Calculations on ordered Hf$_{0.5}$Ti$_{0.5}$B (space group No. 31) with LDA (remark: doubtful: it includes the strain energy of another functional's geometry) yield an enthalpy of formation of -0.8 eV atom⁻¹.

Calculations on Sc$_{2}$InGa$_{3}$N$_{6}$ (space group No. 157) with PET-OMat-S (machine-learned potential) yield an enthalpy of formation of -0.8 eV atom⁻¹.

With WC, we obtain for FeNi2Se4 (space group Fd-3m) (remark: doubtful: it includes the strain energy of another functional's geometry) an enthalpy of formation of -0.3 eV atom⁻¹.

Calculations on ordered Mg$_{0.2}$Zn$_{0.8}$O (space group No. 156) (P3m1 configuration, 20% heteroatomic pairs) with GGA-PBEsol yield an enthalpy of formation of -1.7 eV atom⁻¹.